Simulation summary

compound  symmetry  system  method  computed E_g (direct) [eV]  measured
YbBr2  Pbcn  (010) surface, 8.1 Å film  HSE06  3.054  -
monoclinic SnHf₂SSe₅  Cm, No. 8  ultrathin sheet, 2 layers  r2SCAN+D3(BJ)  0.999  -
hexagonal ordered Ba₀.₅Ca₀.₅S  P6₃/mmc, No. 194  (112̄0) slab, 10.4 Å film  HISS  3.291  -
orthorhombic Mg₃S₂Se  Immm, No. 71  (010) slab, 10.6 Å film  HSE06  3.532  -
orthorhombic copper indium ditelluride  Pmn2₁, No. 31  (100) slab, 8.8 Å film  r2SCAN  0.820  bulk CuInTe2 (chalcopyrite, I-42d): band gap 0.95 eV (298 K)
orthorhombic SnSrS₂  Pmn2₁, No. 31  -  r2SCAN  0.959  -
Pb4SSe3  C2/m  -  r2SCAN  0.676  -
trigonal TiTa₂SiC₄  P3m1, No. 156  (112̄0) slab, 4.9 Å film  r2SCAN+SOC  0.443  -